Calculated properties

Calculations on AgGaSeS [Cc] with perturbation theory (r2SCAN) yield an optical dielectric constant (AMSET input) of 6.9.